We ran rev-vdW-DF2 on the band of the O-H stretch of weakly hydrogen-bonded OH bonded to two Zn (one mode per cell) at the reacting site before the step O-H* + O-MoO2Cl* → (O)2MoO2* + HCl (earlier: MoO2Cl2 binds at O-H and loses Cl as HCl) on amorphous InGaZnO4 with 6.9 OH/nm² (lateral cell size 1.2 nm²) (remark: such values missed their lab check in r2SCAN+rVV10; one small patch, and a learned potential made the glass) and found that its ω_harm is 3599 cm⁻¹.
When the aqueous cleavage of the Ge-H bond of GeH2(SiH3)-H (a cluster model of SiGe) by water (helped by H3PO4) (3 further explicit waters, etchant at 1 mol/L, direct path with no adduct) is calculated with LC-ωPBE-D3(BJ)/SMD//B3LYP-D4 (remark: this method missed its lab check), the G_rel of the reactant complex (RC) at 25 °C, with the infinitely separated reactants set to zero is 25.0 kJ mol⁻¹, the transition-state Gibbs energy with respect to the separated reactants at 25 °C (Ge-O bond forming, Ge-H bond breaking, 2 hydrogen transfers) is 157.6 kJ mol⁻¹ and the relative free energy of the product complex (PC) at 25 °C, with the sum of the isolated reactants set to zero is 34.0 kJ mol⁻¹.
When interstitial O near SiO2 on the (0001) and (000-1) faces of 4H-SiC (SiO2/4H-SiC interface 1 (Si face, (0001)), 0.3 Å into the 4H-SiC, bonded to 1 C and 1 Si for q = 0, to 4 Si for q = -2) is calculated with DFT-HSE06 (remark: one site in one model; its depth differs with its charge; this method missed its lab check), the effective U for charge state -1 is -5.03 eV.
When an N vacancy in the near-interface region of SiO2 on polar-face Al0.25Ga0.75N (3.9 Å into the Al0.25Ga0.75N from interface 1, the metal face, (0001), of Al0.25Ga0.75N against SiO2, at a site bonded to 2 Al + 2 Ga) is calculated with DFT-r2SCAN (remark: one site in one model; includes a wider rearrangement of the stack; not converged with the cell's size; an unsure charge correction; the same calculation in HSE06 missed its lab check), the effective U for charge state +2 is -0.01 eV.